First-principles data

Q: What does r2SCAN+rVV10 give for a top Al atom (originally bonded to 3 O) carrying 3 Cl and 1 PMe3 (the surface has 3 H on its O atoms) on bare a-Al2O3 slab (1.11 nm² cell) (remark: a state may be metastable; one patch of a glass that a learned potential made)?
A: The Bader partial charge on the aluminum atom is 2.47 e, the total ligand charge by Bader partitioning is -2.45 e, the distance the Al atom is displaced outwards is 1.80 Å, the minimum bond length of the Al atom to the surface is 1.79 Å and the residual coordination number of the Al atom to the surface is 1.